Calculated properties

With r2SCAN on HSE06 geometries, we obtain for the Al-F pair (Al(Ga)–F(i)) in ZnGaInO4 (space group P2/m) (Ga and Zn ordered in rows, charge 0, spin 1/2, about C1 symmetry, nucleus: F with 1 Al at 1.78 Å and 2 Zn at 1.97 to 2.13 Å, part of the defect, 2.18 Å from the atom with the most spin) (remark: in a test radical the isotropic part was over 25% off the all-electron value) an isotropic ¹⁹F hyperfine coupling constant of 72.7 MHz and an anisotropic hf coupling A_aniso of ¹⁹F (A∥ = A_iso + 2A_aniso) of 101 MHz. With transition-state theory on optB88-vdW//r2SCAN+rVV10, we obtain for the reaction [C2H2N3]H* + HfCp(NMe2)3 → [C2H2N3]Hf(C5H5)(NMe2)2* + HNMe2 (HfCp(NMe2)3 = (cyclopentadienyl)tris(dimethylamido)hafnium) at a full inhibitor layer of 1,2,4-triazole (bound by triazole → C2H3N3*; 3.8 per nm²), less one molecule per cell, on clean Ru(0001) (1.57 nm² cell, gas at 10 Pa) (remark: not checked against measurements; the separated products may be too high; with estimated vibrations) an Arrhenius activation energy of the gaseous product's desorption step, 250 °C of 0.99 eV and a log10 k in s⁻¹ for the product desorption step at 250 °C of 9.4. Calculations on H2 adsorbed on a full inhibitor layer of butylphosphonic acid (bound by BuPO3H2 + OH* → PC4H10O3* + H2O; 4.5 per nm²) on hydroxylated monoclinic ZrO2(-111) facet bearing 4.5 bridging OH groups per square nanometer (1.33 nm² cell, gas at 10 Pa) with transition-state theory on r2SCAN+rVV10 (remark: this method missed its lab check on layers' densities and losses; the reference surface relaxed to a lower form) yield a log10 of the equilibrium site occupancy (fraction of sites) by the intact molecule at 250 °C, neglecting reactions of -6.7. Calculations on Al(N(CH3)2)(Me-amd) adsorbed on Al-terminated RuAl(100) (Me-amd: N,N'-dimethylacetamidinate) with rev-vdW-DF2 (remark: this method missed its lab check) yield a ΔEf [Al(s), CH4(g), NH3(g), H2(g) reference] of 3.45 eV. With PBE0-D3(BJ)//ωB97X-D3(BJ), we obtain for the SnCl2⁻ + H2O channel of dissociative attachment to SnCl2(OH2) in the gas phase (remark: not checked against measurements) a reaction threshold energy from thermochemistry at 0 K of -0.97 eV. With rev-vdW-DF2//r2SCAN+rVV10, we obtain for the reaction O-H* + SiHCl3 → O-SiHCl2* + HCl on a-Al2O3 with a surface OH coverage of 7.2 per nm² (1.11 nm² cell) (remark: not checked against measurements; one patch of a glass that a learned potential made; other bonds change too; the slab has a lower form) a reaction energy before product desorption, relative to the separated reactants of -1.27 eV, an overall energy change of reaction from isolated reactants to isolated products of -0.88 eV and a desorption energy of the gaseous by-product of 0.38 eV. Calculations on the reaction N-H* + Ru(tmm)(CO)3 → N-Ru(CO)3(tmm·H)* (Ru(tmm)(CO)3 = tricarbonyl(trimethylenemethane)ruthenium) at a full inhibitor layer of acetic acid (bound by AcOH + NH2* → C2H3O2* + NH3; 4.3 per nm²), less one molecule per cell, on amorphous Si3N4 film surface with NH2 and NH site densities of 4.3 and 4.3 nm⁻², respectively (1.16 nm² cell, gas at 10 Pa) with transition-state theory on rev-vdW-DF2//r2SCAN+rVV10 (remark: not checked against measurements; from a constrained structure, not a true saddle; its edge-sharing tetrahedra may be unusually reactive; one patch of a glass that a learned potential made; the slab has a lower form; the true top may be higher; with estimated vibrations) yield a log k (base 10, k in s⁻¹) for the surface reaction from the adsorbed state at 250 °C of -0.9. With DD-r2SCAN, we obtain for C replacing O (CO) in monoclinic HfO2 (on the O site with 3 Hf neighbours at a mean 2.08 Å, net spin 0 μB at charge +4 and 1 μB at charge +3, in a metastable form at charge +3) (remark: it has rearranged away from the named sites) a charge-state transition level (+4/+3) referenced to the VBM of 3.29 eV and a charge-state transition level (+4/+3) under the CBM of 3.29 eV. Calculations on an adlayer of CHC on Si/Ti-terminated C54-TiSi2(131) (axes a < b < c) (1.11 nm² cell) with rev-vdW-DF2 yield a work function Φ at 0.9 nm⁻² of 4.44 eV, an average Bader charge per adsorbate at a coverage of 0.9 nm⁻² of -2.16 e, a work function Φ at 1.8 nm⁻² of 4.48 eV, an average Bader charge per adsorbate at a coverage of 1.8 nm⁻² of -2.05 e, a work function Φ at 2.7 nm⁻² of 4.53 eV and an average Bader charge per adsorbate at a coverage of 2.7 nm⁻² of -2.21 e. Calculations on the reaction Ti(CH3NCH2)(N(CH3)2)2(Cp)* → Ti(N(CH3)2)2(Cp)* + CH3NCH2* on Al-terminated Al3Ti(110) with RPBE//rev-vdW-DF2 (remark: this method puts whole depositions too far uphill) yield a ΔrE for separately adsorbed species of -0.95 eV. Calculations on an In atom (neighbours O at 2.16, 2.17, 2.20, 2.21, 2.28 and 2.29 Å; nearest metal Zn at 3.09 Å; 4.8 Å from the defect) at an O vacancy (charge +1; the missing O was bonded to 1 Ga and 2 Zn; nearest metals Ga at 1.8 Å, Zn at 2.0 Å, Zn at 2.8 Å, Zn at 3.0 Å and Zn at 3.3 Å) in amorphous In-Ga-Zn-O (In:Ga:Zn = 2:1:1) with LAK on r2SCAN geometries (remark: not checked against measurements; a learned potential made the glass; the isotropic part lacks core polarization; this form is never the stable one in HSE06) yield a ¹¹⁵In Fermi contact hyperfine coupling of 24.3 MHz, a principal ¹¹⁵In hyperfine coupling constant of least magnitude of 22.6 MHz, an intermediate-magnitude principal value of the ¹¹⁵In hyperfine tensor of 23.0 MHz and a ¹¹⁵In A-tensor principal value (largest by absolute value) of 27.4 MHz. Calculations on CH3C(O)CH2O adsorbed on the Cu(111) surface with rev-vdW-DF2 (remark: this method missed its lab check) yield a ΔEf (vs. CH4(g), H2O(g), H2(g)) of 3.34 eV.